Relaxed structures from a DFT study of the reaction Y-O-H* + Sn(NMe2)4 → Y-O-Sn(NMe2)3* + HNMe2 (next cycle's ligand exchange; following O-H* + YCp3 → O-Y(C5H5)2* + CpH and then O-Y(C5H5)2* + H2O → O-Y(C5H5)(OH)* + CpH and then O-Y(C5H5)(OH)* + H2O → O-Y(OH)2* + CpH; the grafted Y is bonded to three O and one OH of the surface) on α-cristobalite SiO2(101) with 4.9 single silanols per nm²

They can include metastable forms, forms that only their symmetry keeps from distorting, and reference structures, such as a clean host or a free molecule. Many lattices were held, and may come from another functional. Learned potentials proposed many of the starting structures, and made any amorphous part.

A slab (8 C, 41 H, 4 N, 66 O, 32 Si, 1 Sn and 1 Y atoms), relaxed in r2SCAN+rVV10 with the first 40 atoms held:
153
Lattice="12.8567 0 0 -2.0524 12.6918 0 0 0 30" pbc="T T F"
H 7.08 2.814 6
H 3.353 5.987 6
H -0.375 9.16 6
H 8.755 12.333 6
H 1.73 0.184 6.474
H 10.859 3.357 6.474
H 7.132 6.53 6.474
H 3.405 9.703 6.474
O 5.86 1.102 7.332
O 2.133 4.275 7.332
O 11.262 7.448 7.332
O 7.535 10.621 7.332
Si 6.589 2.542 7.355
Si 2.862 5.715 7.355
Si -0.866 8.888 7.355
Si 8.264 12.061 7.355
Si 2.254 0.294 7.843
O 9.266 0.518 7.774
Si 11.383 3.467 7.843
O 5.539 3.691 7.774
Si 7.656 6.64 7.843
O 1.812 6.864 7.774
Si 3.929 9.813 7.843
O 10.942 10.037 7.774
O 0 2.816 7.898
O 9.129 5.989 7.898
O 5.402 9.162 7.898
O 1.675 12.335 7.898
Si 5.232 0.017 8.345
O 2.383 1.84 8.29
Si 1.505 3.19 8.345
O 11.512 5.013 8.29
Si 10.634 6.363 8.345
O 7.785 8.186 8.29
Si 6.907 9.536 8.345
O 4.058 11.358 8.29
O 7.806 2.577 8.414
O 4.078 5.75 8.414
O 0.351 8.923 8.414
O 9.48 12.096 8.414
Si 9.107 1.721 8.849
O 10.407 2.677 8.866
Si 5.38 4.897 8.853
O 6.681 5.853 8.862
Si 1.649 8.066 8.856
O 2.955 9.018 8.864
Si 10.78 11.236 8.857
O -0.776 12.194 8.864
O 5.276 0.61 9.843
O 1.515 3.808 9.838
O 10.638 7.008 9.823
O 6.92 10.197 9.815
O 10.573 10.654 10.349
O 8.916 1.152 10.351
O 5.21 4.351 10.362
O 1.443 7.494 10.352
Si 4.479 0.461 11.234
O -0.037 2.207 11.249
O 9.115 5.392 11.234
O 5.383 8.579 11.205
Si 6.201 9.975 11.232
Si 0.823 3.587 11.278
Si 9.936 6.793 11.252
O 1.598 11.773 11.285
O 3.581 1.778 11.437
O 5.185 11.207 11.525
O -0.161 4.837 11.581
O 8.93 8.019 11.564
Si 9.337 1.403 11.893
Si 5.606 4.608 11.911
Si 1.873 7.767 11.892
Si 11.021 10.884 11.893
O 10.786 0.789 12.227
O 7.068 3.997 12.247
O 3.342 7.15 12.173
O 1.993 9.333 12.226
O -0.385 10.265 12.182
O -1.743 12.462 12.228
O 9.432 2.973 12.252
O 5.732 6.184 12.266
O 5.605 0.447 12.445
Si 12.351 1.149 12.391
O 1.938 3.545 12.448
Si 8.628 4.366 12.397
O 11.084 6.788 12.391
Si 4.882 7.553 12.367
O 7.338 9.985 12.383
Si 1.156 10.712 12.471
Si 3.33 2.739 12.745
Si -0.428 5.948 12.729
Si 8.672 9.125 12.723
Si 4.939 12.303 12.681
O 8.226 0.638 12.803
O 4.518 3.859 12.826
O 0.813 6.979 12.836
O 9.927 10.134 12.831
O 8.917 5.055 13.849
O 5.118 8.298 13.808
O -0.225 1.803 13.862
O 1.458 11.335 13.896
H 0.697 1.735 14.149
O 3.259 1.849 14.052
H 9.844 5.046 14.135
O -0.782 5.204 14.141
H 6.038 8.304 14.117
O 8.305 8.375 14.125
H 4.637 10.562 14.077
O 4.613 11.532 14.092
H -0.395 4.332 14.287
H 8.66 7.488 14.261
H 6.805 2.217 14.802
Y 4.543 0.231 14.901
H 8.977 1.262 15.166
O 6.34 1.487 15.226
H 9.847 2.804 15.167
C 9.408 2.029 15.815
H 5.419 3.774 15.855
H 2.932 1.933 15.96
H 5.501 11.531 16.273
H 10.25 1.573 16.368
O 3.37 1.345 16.597
N 8.395 2.607 16.678
H 4.302 10.294 16.693
C 5.257 4.022 16.906
H 9.339 4.447 16.99
H 4.305 4.562 16.984
C 4.723 11.265 16.992
N 3.673 12.299 17.038
H 4.073 1.971 17.115
H 6.058 4.702 17.228
Sn 6.804 1.488 17.362
C 8.958 3.595 17.575
N 5.19 2.798 17.715
H 2.154 11.024 17.773
H 5.191 11.132 17.979
C 2.731 11.904 18.098
H 9.798 3.218 18.184
H 4.07 0.006 18.316
H 8.2 3.976 18.265
H 9.537 1.041 18.369
H 3.248 11.622 19.023
C 4.885 3.122 19.108
H 4.014 3.788 19.145
N 7.617 1.067 19.23
C 9.022 0.72 19.276
H 7.132 12.324 19.387
H 5.715 3.619 19.629
H 4.631 2.216 19.662
H 9.521 1.206 20.132
C 6.933 0.543 20.389
H 5.865 0.762 20.366
H 4.994 12.141 20.499
H 7.339 0.995 21.31

A slab (8 C, 41 H, 4 N, 66 O, 32 Si, 1 Sn and 1 Y atoms), relaxed in r2SCAN+rVV10 with the first 40 atoms held:
153
Lattice="12.8567 0 0 -2.0524 12.6918 0 0 0 30" pbc="T T F"
H 7.08 2.814 6
H 3.353 5.987 6
H -0.375 9.16 6
H 8.755 12.333 6
H 1.73 0.184 6.474
H 10.859 3.357 6.474
H 7.132 6.53 6.474
H 3.405 9.703 6.474
O 5.86 1.102 7.332
O 2.133 4.275 7.332
O 11.262 7.448 7.332
O 7.535 10.621 7.332
Si 6.589 2.542 7.355
Si 2.862 5.715 7.355
Si -0.866 8.888 7.355
Si 8.264 12.061 7.355
Si 2.254 0.294 7.843
O 9.266 0.518 7.774
Si 11.383 3.467 7.843
O 5.539 3.691 7.774
Si 7.656 6.64 7.843
O 1.812 6.864 7.774
Si 3.929 9.813 7.843
O 10.942 10.037 7.774
O 0 2.816 7.898
O 9.129 5.989 7.898
O 5.402 9.162 7.898
O 1.675 12.335 7.898
Si 5.232 0.017 8.345
O 2.383 1.84 8.29
Si 1.505 3.19 8.345
O 11.512 5.013 8.29
Si 10.634 6.363 8.345
O 7.785 8.186 8.29
Si 6.907 9.536 8.345
O 4.058 11.358 8.29
O 7.806 2.577 8.414
O 4.078 5.75 8.414
O 0.351 8.923 8.414
O 9.48 12.096 8.414
Si 9.108 1.721 8.849
O 10.407 2.678 8.866
Si 5.38 4.896 8.854
O 6.681 5.853 8.862
Si 1.649 8.066 8.856
O 2.955 9.018 8.864
Si 10.78 11.236 8.857
O -0.777 12.195 8.863
O 5.269 0.612 9.842
O 1.514 3.807 9.839
O 10.627 7.003 9.827
O 6.931 10.196 9.813
O 10.583 10.651 10.35
O 8.918 1.151 10.351
O 5.209 4.352 10.362
O 1.441 7.503 10.354
Si 4.466 0.464 11.23
O 5.389 8.579 11.2
Si 6.202 9.977 11.224
O -0.056 2.225 11.253
Si 0.818 3.596 11.278
O 9.113 5.399 11.267
Si 9.934 6.799 11.264
O 1.58 11.778 11.283
O 3.574 1.783 11.437
O 5.181 11.21 11.492
O -0.156 4.856 11.576
O 8.933 8.03 11.581
Si 9.334 1.402 11.895
Si 5.603 4.607 11.913
Si 1.873 7.779 11.894
Si 11.024 10.895 11.895
O 10.782 0.785 12.231
O 7.063 3.996 12.244
O 3.342 7.16 12.169
O 1.993 9.345 12.232
O -0.388 10.275 12.21
O -1.739 12.477 12.21
O 9.43 2.969 12.256
O 5.73 6.185 12.265
O 5.597 0.438 12.435
Si 12.346 1.156 12.389
Si 8.621 4.359 12.416
O 11.088 6.8 12.398
Si 4.884 7.555 12.363
O 7.33 9.998 12.383
O 1.927 3.543 12.453
Si 1.156 10.724 12.483
Si 3.323 2.741 12.747
Si -0.423 5.96 12.731
Si 8.668 9.146 12.728
Si 4.933 12.296 12.655
O 8.214 0.638 12.796
O 4.504 3.867 12.823
O 0.816 6.992 12.841
O 9.919 10.16 12.832
O 5.115 8.307 13.802
O -0.228 1.795 13.867
O 8.907 5.019 13.882
O 1.476 11.354 13.901
H 4.607 10.534 14.015
O 3.252 1.848 14.052
O -0.767 5.209 14.141
H 6.034 8.315 14.115
O 8.296 8.417 14.14
O 4.627 11.505 14.06
H 0.695 1.73 14.152
H 9.831 4.991 14.173
H -0.361 4.346 14.287
H 8.683 7.549 14.309
H 7.228 1.712 14.699
Y 4.581 0.261 14.884
H 10.414 0.372 15.111
O 6.406 1.443 15.131
H 6.819 12.212 15.239
C 9.568 0.163 15.782
H 6.155 3.73 15.778
H 3.257 2.181 15.997
H 10.707 2.508 16.135
N 8.923 1.421 16.155
H 5.234 10.906 16.24
H 3.639 10.148 16.394
O 3.69 1.565 16.61
H 7.919 12.29 16.642
C 9.882 2.284 16.827
C 5.916 3.968 16.815
H 4.969 4.526 16.827
C 4.346 10.847 16.867
H 4.524 2.081 17.032
H 9.417 3.233 17.113
N 3.718 12.172 17.051
Sn 7.117 1.162 17.198
H 6.693 4.633 17.22
N 5.778 2.739 17.602
H 10.332 1.835 17.73
H 4.634 10.401 17.827
H 2.072 11.305 18.056
C 2.839 12.073 18.232
H 4.378 0.321 18.424
C 5.4 3.048 18.982
H 4.36 3.404 19.005
H 5.855 11.491 19.036
H 3.398 11.788 19.133
N 7.725 0.891 19.179
H 8.02 2.962 19.448
H 6.027 3.835 19.42
H 7.38 12.313 19.415
H 5.485 2.16 19.61
C 6.286 12.336 19.579
H 9.435 1.981 19.847
C 8.332 2.006 19.876
H 6.123 12.149 20.654
H 8.039 2.012 20.94

A slab (8 C, 41 H, 4 N, 66 O, 32 Si, 1 Sn and 1 Y atoms), relaxed in r2SCAN+rVV10 with the first 40 atoms held:
153
Lattice="12.8567 0 0 -2.0524 12.6918 0 0 0 30" pbc="T T F"
H 7.08 2.814 6
H 3.353 5.987 6
H -0.375 9.16 6
H 8.755 12.333 6
H 1.73 0.184 6.474
H 10.859 3.357 6.474
H 7.132 6.53 6.474
H 3.405 9.703 6.474
O 5.86 1.102 7.332
O 2.133 4.275 7.332
O 11.262 7.448 7.332
O 7.535 10.621 7.332
Si 6.589 2.542 7.355
Si 2.862 5.715 7.355
Si -0.866 8.888 7.355
Si 8.264 12.061 7.355
Si 2.254 0.294 7.843
O 9.266 0.518 7.774
Si 11.383 3.467 7.843
O 5.539 3.691 7.774
Si 7.656 6.64 7.843
O 1.812 6.864 7.774
Si 3.929 9.813 7.843
O 10.942 10.037 7.774
O 0 2.816 7.898
O 9.129 5.989 7.898
O 5.402 9.162 7.898
O 1.675 12.335 7.898
Si 5.232 0.017 8.345
O 2.383 1.84 8.29
Si 1.505 3.19 8.345
O 11.512 5.013 8.29
Si 10.634 6.363 8.345
O 7.785 8.186 8.29
Si 6.907 9.536 8.345
O 4.058 11.358 8.29
O 7.806 2.577 8.414
O 4.078 5.75 8.414
O 0.351 8.923 8.414
O 9.48 12.096 8.414
Si 9.109 1.72 8.851
O 10.407 2.68 8.866
Si 5.378 4.895 8.854
O 6.682 5.849 8.865
Si 1.65 8.067 8.858
O 2.957 9.017 8.864
Si 10.776 11.237 8.852
O -0.776 12.19 8.866
O 1.515 3.83 9.823
O 10.644 7.001 9.827
O 6.946 10.185 9.817
O 5.268 0.614 9.85
O 10.528 10.655 10.336
O 8.943 1.146 10.355
O 5.189 4.348 10.362
O 1.451 7.513 10.363
O 0.017 2.182 11.237
O 9.14 5.366 11.241
O 5.424 8.536 11.196
Si 6.228 9.943 11.229
Si 4.537 0.407 11.278
Si 0.829 3.59 11.258
Si 9.95 6.772 11.259
O 1.656 11.713 11.258
O 5.207 11.164 11.513
O 3.603 1.691 11.561
O -0.186 4.813 11.572
O 8.936 7.987 11.582
Si 9.37 1.381 11.899
Si 5.609 4.579 11.908
Si 1.883 7.758 11.908
Si 11.022 10.86 11.866
O -0.384 10.212 12.068
O 10.832 0.791 12.236
O 7.079 3.97 12.205
O 3.358 7.147 12.175
O -1.713 12.432 12.227
O 9.449 2.949 12.271
O 5.734 6.149 12.287
O 1.993 9.313 12.301
Si 12.403 1.134 12.389
O 1.968 3.593 12.396
Si 8.634 4.336 12.391
O 11.095 6.773 12.403
Si 4.904 7.53 12.365
O 7.359 9.959 12.386
Si 1.131 10.691 12.436
O 5.67 0.358 12.471
Si -0.42 5.923 12.729
Si 8.691 9.105 12.731
Si 5.004 12.234 12.706
O 8.275 0.6 12.808
Si 3.307 2.743 12.779
O 4.543 3.814 12.844
O 0.831 6.938 12.834
O 9.949 10.111 12.832
O 5.158 8.284 13.802
O -0.136 1.793 13.852
O 8.901 5.016 13.855
O 1.282 11.379 13.852
H 4.886 10.443 14.027
H 0.812 1.846 14.069
O 3.072 1.977 14.147
H 9.829 5.012 14.137
O -0.762 5.173 14.141
H 6.08 8.263 14.107
O 8.333 8.368 14.145
O 4.902 11.412 14.119
H 6.068 2.607 14.304
H -0.379 4.296 14.269
H 8.678 7.474 14.269
H 7.149 1.383 14.999
Y 3.799 0.244 15.219
C 6.528 2.255 15.233
H 7.2 3.052 15.584
H 4.327 3.583 15.759
H 4.032 11.519 15.796
N 5.49 1.9 16.219
H 6.504 10.804 16.301
O 3.373 11.857 16.425
C 4.754 3.097 16.644
O 2.669 0.225 17.014
H 9.829 0.12 17.077
H 5.378 3.831 17.17
H 1.752 0.333 17.266
H 3.925 2.812 17.297
H 5.099 10.292 17.264
C 6.061 10.804 17.31
Sn 6.316 0.621 17.703
H 7.301 3.563 17.739
N 5.921 12.138 17.866
C 9.262 0.093 18.022
H 6.724 10.209 17.954
H 1.751 12.65 18.19
H 9.141 1.12 18.37
H 2.933 10.624 18.548
C 7.518 3.274 18.768
H 7.826 12.249 18.759
H 8.618 3.219 18.865
N 2.518 12.646 18.919
N 6.864 2.032 19.121
H 7.183 4.097 19.42
C 2.675 11.258 19.396
H 4.017 1.867 19.606
H 1.739 10.905 19.839
C 4.087 0.849 19.987
H 3.467 11.206 20.146
H 3.101 0.512 20.322
C 7.328 1.552 20.404
H 8.43 1.494 20.469
H 6.95 0.547 20.615
H 4.773 0.843 20.833
H 6.993 2.216 21.218

A slab (6 C, 34 H, 3 N, 66 O, 32 Si, 1 Sn and 1 Y atoms), relaxed in r2SCAN+rVV10 with the first 40 atoms held:
143
Lattice="12.8567 0 0 -2.0524 12.6918 0 0 0 30" pbc="T T F"
H 7.08 2.814 6
H 3.353 5.987 6
H -0.375 9.16 6
H 8.755 12.333 6
H 1.73 0.184 6.474
H 10.859 3.357 6.474
H 7.132 6.53 6.474
H 3.405 9.703 6.474
O 5.86 1.102 7.332
O 2.133 4.275 7.332
O 11.262 7.448 7.332
O 7.535 10.621 7.332
Si 6.589 2.542 7.355
Si 2.862 5.715 7.355
Si -0.866 8.888 7.355
Si 8.264 12.061 7.355
Si 2.254 0.294 7.843
O 9.266 0.518 7.774
Si 11.383 3.467 7.843
O 5.539 3.691 7.774
Si 7.656 6.64 7.843
O 1.812 6.864 7.774
Si 3.929 9.813 7.843
O 10.942 10.037 7.774
O 0 2.816 7.898
O 9.129 5.989 7.898
O 5.402 9.162 7.898
O 1.675 12.335 7.898
Si 5.232 0.017 8.345
O 2.383 1.84 8.29
Si 1.505 3.19 8.345
O 11.512 5.013 8.29
Si 10.634 6.363 8.345
O 7.785 8.186 8.29
Si 6.907 9.536 8.345
O 4.058 11.358 8.29
O 7.806 2.577 8.414
O 4.078 5.75 8.414
O 0.351 8.923 8.414
O 9.48 12.096 8.414
Si 5.383 4.895 8.842
Si 10.775 11.239 8.849
Si 9.106 1.72 8.851
O 10.409 2.674 8.866
O 6.679 5.857 8.861
Si 1.651 8.06 8.851
O 2.95 9.022 8.865
O -0.773 12.187 8.868
O 5.283 0.662 9.824
O 10.685 7.015 9.817
O 6.872 10.207 9.827
O 1.527 3.755 9.863
O 5.231 4.295 10.324
O 1.474 7.412 10.319
O 10.505 10.68 10.339
O 8.917 1.145 10.352
Si 4.525 0.439 11.226
O 9.266 5.293 11.189
O 5.443 8.551 11.244
O 1.693 11.716 11.163
Si 0.917 3.517 11.343
Si 10.026 6.722 11.252
Si 6.256 9.944 11.296
O 0.095 2.113 11.363
O 3.581 1.692 11.565
O 8.97 7.895 11.592
O -0.095 4.748 11.654
Si 5.718 4.556 11.843
Si 1.967 7.675 11.84
Si 11.065 10.796 11.85
O 5.25 11.126 11.78
Si 9.422 1.35 11.877
O -0.324 10.149 11.923
O 10.864 0.675 12.119
O 7.184 3.92 12.11
O 3.432 7.052 12.119
O 2.094 9.257 12.094
O 5.873 6.133 12.156
O 9.569 2.908 12.272
Si 8.731 4.288 12.348
Si 1.204 10.599 12.263
O -1.667 12.337 12.347
O 5.65 0.416 12.42
O 11.18 6.741 12.384
Si 4.973 7.459 12.354
O 7.461 9.92 12.378
Si 12.411 1.041 12.456
O 2.053 3.541 12.492
Si 8.757 9.021 12.734
O 8.312 0.635 12.831
Si 3.447 2.752 12.827
O 4.645 3.852 12.793
Si -0.337 5.906 12.756
O 0.912 6.934 12.825
O 10.051 9.988 12.829
Si 4.98 12.351 12.79
O 1.362 11.19 13.72
O 8.958 5.011 13.798
O 5.197 8.076 13.842
O 12.579 1.653 13.947
H 9.864 4.969 14.139
O 3.504 1.995 14.211
O -0.684 5.242 14.207
H 8.691 7.376 14.245
H 6.113 8.089 14.155
O 8.413 8.299 14.157
O 4.539 11.931 14.33
H -0.219 4.428 14.434
H -0.501 12.181 14.4
H 0.38 1.23 14.533
Y 4.117 0.074 14.911
H 5.088 11.352 14.867
H 2.21 8.396 15.064
O -0.372 12.671 15.228
H -0.323 9.438 15.304
H 10.85 9.977 15.429
H 3.345 9.588 15.718
C 2.823 8.655 15.944
C -1.13 9.661 16.01
H -0.551 11.934 15.967
H 3.582 7.87 16.056
H -1.397 8.734 16.535
H 0.665 7.228 16.671
O 2.231 12.014 16.847
N -0.723 10.73 16.927
N 2.049 8.781 17.166
H 10.218 11.498 17.341
C 1.325 7.566 17.487
H 2.031 6.748 17.692
Sn 1.237 10.571 17.668
C -1.784 11.062 17.876
H 0.713 7.7 18.386
H 10.706 10.179 18.419
H -1.425 11.788 18.608
H 2.651 12.309 19.638
N 1.068 10.932 19.659
H -0.385 9.445 19.985
C 2.214 11.558 20.299
C 0.49 9.882 20.478
H 3.005 10.84 20.577
H 1.193 9.064 20.713
H 1.892 12.064 21.22
H 0.147 10.301 21.434

A slab (6 C, 34 H, 3 N, 66 O, 32 Si, 1 Sn and 1 Y atoms), relaxed in r2SCAN+rVV10 with the first 40 atoms held:
143
Lattice="12.8567 0 0 -2.0524 12.6918 0 0 0 30" pbc="T T F"
H 7.08 2.814 6
H 3.353 5.987 6
H -0.375 9.16 6
H 8.755 12.333 6
H 1.73 0.184 6.474
H 10.859 3.357 6.474
H 7.132 6.53 6.474
H 3.405 9.703 6.474
O 5.86 1.102 7.332
O 2.133 4.275 7.332
O 11.262 7.448 7.332
O 7.535 10.621 7.332
Si 6.589 2.542 7.355
Si 2.862 5.715 7.355
Si -0.866 8.888 7.355
Si 8.264 12.061 7.355
Si 2.254 0.294 7.843
O 9.266 0.518 7.774
Si 11.383 3.467 7.843
O 5.539 3.691 7.774
Si 7.656 6.64 7.843
O 1.812 6.864 7.774
Si 3.929 9.813 7.843
O 10.942 10.037 7.774
O 0 2.816 7.898
O 9.129 5.989 7.898
O 5.402 9.162 7.898
O 1.675 12.335 7.898
Si 5.232 0.017 8.345
O 2.383 1.84 8.29
Si 1.505 3.19 8.345
O 11.512 5.013 8.29
Si 10.634 6.363 8.345
O 7.785 8.186 8.29
Si 6.907 9.536 8.345
O 4.058 11.358 8.29
O 7.806 2.577 8.414
O 4.078 5.75 8.414
O 0.351 8.923 8.414
O 9.48 12.096 8.414
Si 5.383 4.895 8.843
Si 10.773 11.237 8.848
Si 9.107 1.72 8.851
O 10.409 2.675 8.866
O 6.679 5.857 8.861
Si 1.651 8.061 8.851
O 2.951 9.022 8.865
O -0.774 12.186 8.869
O 5.286 0.667 9.823
O 10.684 7.014 9.818
O 6.875 10.201 9.829
O 1.528 3.755 9.863
O 5.228 4.3 10.327
O 1.473 7.425 10.324
O 10.494 10.658 10.328
O 8.926 1.146 10.354
O 1.704 11.71 11.148
Si 4.525 0.438 11.221
O 9.26 5.299 11.19
Si 0.915 3.52 11.342
Si 10.024 6.726 11.253
O 5.454 8.55 11.266
Si 6.266 9.943 11.301
O 0.087 2.122 11.365
O 3.576 1.684 11.57
O 8.971 7.901 11.595
O -0.094 4.755 11.65
Si 5.713 4.555 11.848
Si 1.964 7.683 11.846
Si 11.066 10.788 11.834
O 5.257 11.129 11.771
Si 9.427 1.356 11.881
O -0.321 10.14 11.891
O 10.867 0.685 12.138
O 7.181 3.92 12.111
O 3.429 7.057 12.12
O 2.093 9.263 12.119
O 5.864 6.13 12.174
O 9.568 2.915 12.273
Si 8.727 4.293 12.349
Si 1.196 10.606 12.252
O -1.663 12.333 12.298
O 5.649 0.414 12.421
O 11.177 6.74 12.387
Si 4.968 7.458 12.37
O 7.472 9.931 12.382
Si 12.424 1.031 12.452
O 2.051 3.541 12.492
Si 8.766 9.026 12.74
O 8.311 0.642 12.83
Si 3.44 2.746 12.831
O 4.644 3.84 12.796
Si -0.338 5.909 12.756
O 0.91 6.936 12.827
O 10.066 9.986 12.833
Si 4.987 12.35 12.781
O 1.325 11.221 13.703
O 8.953 5.014 13.8
O 5.175 8.07 13.864
O -0.227 1.61 13.951
H 9.859 4.971 14.14
O 3.492 1.989 14.216
O -0.68 5.238 14.205
H 6.087 8.082 14.184
O 8.417 8.303 14.161
H 8.699 7.383 14.251
O 4.538 11.921 14.316
H -0.209 4.428 14.431
H 0.453 1.174 14.499
H -0.018 9.238 14.599
H -0.459 11.892 14.744
H 5.056 11.312 14.849
Y 4.178 0.074 14.869
H 2.203 8.309 15.289
O -0.332 12.626 15.365
H -0.903 8.045 15.566
C -0.396 9.021 15.609
H -1.154 9.77 15.856
H 1.29 7.038 16.118
C 1.711 8.046 16.239
H -0.565 12.249 16.303
N 0.655 8.977 16.613
O 2.368 12.022 16.802
H 2.477 7.998 17.019
Sn 1.245 10.647 17.608
N -0.537 11.719 17.846
H 11.077 10.012 17.913
H 2.566 0.827 18.15
H 10.275 11.54 18.326
C -1.65 10.968 18.425
H 0.831 0.904 18.52
C 1.729 0.275 18.585
H 3.476 11.631 19.318
N 2.059 10.086 19.36
H 0.869 8.363 19.508
H -1.499 10.763 19.496
H 1.942 0.102 19.65
H 4.157 10.038 19.7
H 2.593 8.077 19.804
C 3.281 10.693 19.843
C 1.77 8.797 19.949
H 3.207 10.911 20.919
H 1.606 8.892 21.033

A slab (6 C, 34 H, 3 N, 66 O, 32 Si, 1 Sn and 1 Y atoms), relaxed in r2SCAN+rVV10 with the first 40 atoms held:
143
Lattice="12.8567 0 0 -2.0524 12.6918 0 0 0 30" pbc="T T F"
H 7.08 2.814 6
H 3.353 5.987 6
H -0.375 9.16 6
H 8.755 12.333 6
H 1.73 0.184 6.474
H 10.859 3.357 6.474
H 7.132 6.53 6.474
H 3.405 9.703 6.474
O 5.86 1.102 7.332
O 2.133 4.275 7.332
O 11.262 7.448 7.332
O 7.535 10.621 7.332
Si 6.589 2.542 7.355
Si 2.862 5.715 7.355
Si -0.866 8.888 7.355
Si 8.264 12.061 7.355
Si 2.254 0.294 7.843
O 9.266 0.518 7.774
Si 11.383 3.467 7.843
O 5.539 3.691 7.774
Si 7.656 6.64 7.843
O 1.812 6.864 7.774
Si 3.929 9.813 7.843
O 10.942 10.037 7.774
O 0 2.816 7.898
O 9.129 5.989 7.898
O 5.402 9.162 7.898
O 1.675 12.335 7.898
Si 5.232 0.017 8.345
O 2.383 1.84 8.29
Si 1.505 3.19 8.345
O 11.512 5.013 8.29
Si 10.634 6.363 8.345
O 7.785 8.186 8.29
Si 6.907 9.536 8.345
O 4.058 11.358 8.29
O 7.806 2.577 8.414
O 4.078 5.75 8.414
O 0.351 8.923 8.414
O 9.48 12.096 8.414
Si 9.104 1.72 8.847
Si 5.381 4.895 8.844
O 10.409 2.672 8.866
O 6.68 5.853 8.863
Si 1.649 8.063 8.859
O 2.954 9.016 8.866
Si 10.777 11.242 8.857
O -0.77 12.187 8.867
O 5.239 0.624 9.844
O 1.562 3.811 9.828
O 10.682 7.003 9.824
O 6.923 10.169 9.83
O 8.883 1.149 10.34
O 5.216 4.306 10.335
O 1.45 7.476 10.354
O 10.532 10.727 10.371
O 0.144 2.095 11.235
O 9.226 5.316 11.206
Si 4.606 0.371 11.309
Si 0.911 3.524 11.27
Si 10.018 6.729 11.26
O 5.459 8.524 11.259
Si 6.268 9.927 11.281
O 1.781 11.641 11.314
O -0.151 4.71 11.572
O 9.001 7.931 11.606
O 5.273 11.144 11.642
O 3.593 1.58 11.677
Si 9.42 1.344 11.853
Si 5.701 4.535 11.859
Si 1.928 7.655 11.894
Si 11.06 10.856 11.897
O 10.886 0.69 12.004
O -0.336 10.198 12.004
O 7.169 3.909 12.124
O 3.408 7.039 12.109
O 9.569 2.909 12.242
O 5.826 6.104 12.227
Si 8.718 4.277 12.347
O 2.022 9.204 12.316
O 5.783 0.404 12.425
Si 12.403 1.105 12.376
O 2.056 3.575 12.405
O 11.172 6.703 12.397
Si 4.944 7.452 12.367
O 7.441 9.905 12.396
Si 1.187 10.594 12.425
O -1.668 12.401 12.41
Si -0.367 5.82 12.727
O 8.385 0.602 12.845
Si 3.398 2.74 12.81
O 4.644 3.78 12.803
O 0.9 6.818 12.839
Si 8.761 9.047 12.755
Si 5.079 12.274 12.793
O 10.024 10.053 12.857
O 12.513 1.902 13.787
O 8.943 4.969 13.816
O 5.104 8.086 13.86
O 1.283 11.218 13.884
H -0.514 4.07 14.083
O -0.685 5.027 14.127
H 9.862 4.957 14.123
H 6.009 8.263 14.15
H 8.672 7.361 14.214
O 8.444 8.299 14.171
O 3.232 2.115 14.267
H 4.423 10.817 14.338
O 4.963 11.612 14.269
H 0.082 1.437 14.565
Y 2.907 0.201 15.091
H 6.007 3.993 15.213
H 4.296 4.415 15.237
H 2.09 4.031 15.315
O 0.889 0.706 15.782
C 5.23 4.522 15.783
H 5.493 5.588 15.806
H 0.217 0.167 16.207
C 1.731 4.241 16.321
H 0.675 4.52 16.27
H 1.476 2.218 16.637
H 2.303 5.062 16.757
O 3.965 0.595 16.886
N 1.894 3.023 17.15
N 5.104 4.036 17.154
H 7.196 3.619 17.316
Sn 4.012 2.388 17.566
C 6.381 4.122 17.857
H 6.657 5.18 17.959
H 0.096 3.309 18.224
C 1.158 3.141 18.426
H 6.311 3.69 18.858
H 1.28 2.227 19.01
H 1.549 3.982 19
H 3.878 0.178 19.526
N 4.077 2.261 19.568
H 4.185 4.336 19.87
C 3.826 1.005 20.238
C 4.031 3.414 20.437
H 2.835 0.982 20.725
H 4.575 0.825 21.024
H 3.064 3.496 20.965
H 4.814 3.36 21.209
